CdSnSeTe (R3̄m, #166); PET-OMat-S (machine-learned potential) (remark: without LO-TO splitting); maximum zone-center phonon frequency (no LO-TO splitting): 140 cm^-1